DFT results

r²SCAN gives Sc7B8O3 [P-3m1] a phonon-limited resistivity at 300 K along the most conductive direction (r2SCAN, with any spin-orbit correction) of 21.03 μΩ cm.

r²SCAN+rVV10 predicts that ZnAlAsSe [P3m1] (temperature: 300) has a phonon thermal conductivity along the c axis at 300 K from r2SCAN Boltzmann transport calculations of 9.98 W/(m·K).

rev-vdW-DF2 gives Li2TiS3 [C2/m] an enthalpy of formation of -1.44 eV/atom.

r²SCAN+rVV10 gives As2Se3 [R-3m] a shear modulus of elasticity of 26 GPa and a Young's modulus of 64 GPa. As measured, As2Se3 (amorphous) has a shear modulus of 6.87 GPa (glass, listed for glass transition range) and a Young's modulus of 17.39 GPa.

r²SCAN gives Sr3MoO6 [P21/c] a net spin moment of 0.00 μB per atom.

HSE predicts that LaMgZnNbN4 [P31] has a theoretical smallest valence-to-conduction band separation at the same k-point of 3.47 eV and a theoretical band gap with SOC of 3.10 eV.

HSE predicts that InGaAsP [I2_12_12_1] has a theoretical bandgap energy of 1.33 eV.

strained cells' levels (r²SCAN, without spin-orbit coupling) gives Ga5Sb4P [I-4] (temperature: 900, bands: hse06, carriers: electrons, doping: 19) a CBM deformation potential E_def of 8.5 eV.

r²SCAN predicts that PbRe4O12 [Im-3m] has a compression modulus of 251 GPa.

r²SCAN gives Zr6AsS4 [P-62m] a net spin moment of 0.00 μB per atom.

r²SCAN, quasi-harmonic to first order gives TaNiGa [F-43m] a direction-averaged linear expansion coefficient αL(300 K) computed with the r2SCAN functional of 6.8 ppm/°C, an average linear thermal expansion coefficient from 300 to 1000 K calculated with r2SCAN of 7.2 ppm/°C, a r2SCAN-calculated mean Grüneisen constant at 300 K of 1.49 and a r2SCAN thermal pressure coefficient at 300 K of 3.69 MPa/K.

Boltzmann equation in r²SCAN+U, with Pt's mass set to 54.9 predicts that Pt2TiO6 [P4_2/mnm] (temperature: 300, mass of: Pt, mass: 54.9) has a directionally averaged κL at 300 K from the r2SCAN+U phonon BTE with one element's mass altered of 31.94 W/(m·K), a maximum directional κ_lat at T = 300 K from the phonon BTE with r²SCAN+U force constants and an artificial mass for one element of 38.23 W/(m·K), a lowest directional κL at 300 K (r2SCAN+U, phonon BTE, one element's mass altered) of 28.80 W/(m·K), a r²SCAN+U Boltzmann-transport phonon thermal conductivity anisotropy factor (maximum/minimum) at 300 K with one element's atomic mass altered of 1.33, a directionally averaged lattice thermal conductivity of the isotopically pure crystal at 300 K from the Boltzmann transport equation using r²SCAN+U, with an altered atomic mass for one element of 32.34 W/(m·K) and a mean relative phonon linewidth at 300 K (BTE, r2SCAN+U, one element's mass changed) of 0.73 %.